formula & system & method & remark & result \\
\hline
P6_3mc GaN with a substitutional Be_Ga concentration of 9.2×10²⁰ cm⁻³ (2.08% of Ga sites) & neutral dopants arranged periodically, fixed undoped r2SCAN cell, without spin-orbit interaction & TASK on r2SCAN geometries & the same calculation in HSE06 missed its lab check & absorption-edge blueshift of the pristine host in the rigid-band approximation (RBA) at equivalent hole doping 0.235 eV; optical effective mass m*_opt (undoped host, rigid bands, same hole concentration) 1.41 m0; unscreened plasma energy of the undoped host in the rigid-band approximation at the same hole concentration 0.946 eV \\
diamond-structure Ge (Fd-3m) in which In replaces 1.85% of the atoms (N_In = 8.1×10²⁰ cm⁻³) & neutral dopants in a periodic supercell, undoped r2SCAN lattice parameters, without SOC, CBM taken at L & LAK on r2SCAN geometries & the same calculation in HSE06 missed its lab check & absorption-edge blueshift of the pristine host in the rigid-band approximation (RBA) at equivalent hole doping 0.660 eV; optical effective mass m*_opt (undoped host, rigid bands, same hole concentration) 0.303 m0; unscreened plasma energy of the undoped host in the rigid-band approximation at the same hole concentration 1.92 eV \\
heavily doped InP (F-43m) with 3.12% substitution of P by Te ([Te] = 6.1×10²⁰ cm⁻³) & periodically arranged neutral impurities, cell dimensions from r2SCAN+rVV10 for the undoped crystal, no spin-orbit interaction & r2SCAN & the same calculation in HSE06 missed its lab check; the sampled k-points may miss some valleys & optical band gap widening (undoped host, same electron concentration, jellium background) 0.985 eV; m*_opt (undoped host + jellium, same electron concentration) 0.270 m0; bare plasma frequency ωp of the dopant-free host with equally many electrons in jellium 1.77 eV \\
Al-substituted R3m InGaZnO4 (Zn-site fraction 6.25%, dopant density 7.7×10²⁰ cm⁻³) & crystalline, separate Ga and Zn layers, periodic dopants (q = 0), undoped r2SCAN cell, w/o SOC & LAK on r2SCAN geometries & the same calculation in HSE06 missed its lab check & Burstein–Moss shift ΔEBM (undoped host, rigid bands, same electron concentration) 0.979 eV; optical effective mass for the same electron doping modeled by a rigid Fermi-level shift in the undoped host 0.394 m0; unscreened ħω_p (undoped host, rigid bands, same electron concentration) 1.64 eV \\
heavily doped InAs (F-43m) with 3.7% substitution of In by Sn ([Sn] = 6.6×10²⁰ cm⁻³) & periodically arranged neutral impurities, cell dimensions from r2SCAN+rVV10 for the undoped crystal, no spin-orbit interaction & r2SCAN & the same calculation in HSE06 missed its lab check; the sampled k-points may miss some valleys & optical band gap widening (undoped host, same electron concentration, jellium background) 1.438 eV; m*_opt (undoped host + jellium, same electron concentration) 0.238 m0; bare plasma frequency ωp of the dopant-free host with equally many electrons in jellium 1.95 eV \\
InP (F-43m) with 6.25% of the P atoms replaced by Se (1.2×10²¹ cm⁻³) & periodically arranged neutral impurities, cell dimensions from r2SCAN+rVV10 for the undoped crystal, no spin-orbit interaction & r2SCAN & the same calculation in HSE06 missed its lab check; the sampled k-points may miss some valleys & optical band gap widening (undoped host, same electron concentration, jellium background) 1.107 eV; m*_opt (undoped host + jellium, same electron concentration) 0.300 m0; bare plasma frequency ωp of the dopant-free host with equally many electrons in jellium 2.37 eV \\
heavily doped InAs (F-43m) with 3.7% substitution of As by C ([C] = 6.6×10²⁰ cm⁻³) & periodically arranged neutral impurities, cell dimensions from r2SCAN+rVV10 for the undoped crystal, no spin-orbit interaction & LAK on r2SCAN geometries & the same calculation in HSE06 missed its lab check & absorption-edge blueshift of the pristine host in the rigid-band approximation (RBA) at equivalent hole doping 0.382 eV; optical effective mass m*_opt (undoped host, rigid bands, same hole concentration) 0.494 m0; unscreened plasma energy of the undoped host in the rigid-band approximation at the same hole concentration 1.35 eV \\
heavily doped GaAs (F-43m) with 3.12% substitution of As by C ([C] = 6.9×10²⁰ cm⁻³) & neutral dopants arranged periodically, fixed undoped r2SCAN cell, without spin-orbit interaction & TASK on r2SCAN geometries & the same calculation in HSE06 missed its lab check & upward shift of the absorption onset energy 0.194 eV; optical effective mass of the valence-band holes 0.410 m0; bare plasma frequency ωp 1.52 eV \\